| crystal | space group | method | result |
|---|---|---|---|
| ErSeF | P4/nmm | r²SCAN | net spin moment 0.98 μB per atom |
| Sr2PbS4 | P21/m | r²SCAN | lowest q = 0 optical phonon frequency ν_opt (minus sign if imaginary) -80.31 cm-1; ⟨ε∞⟩ 5.188; n_avg (long-wavelength limit, mean over directions) 2.278 |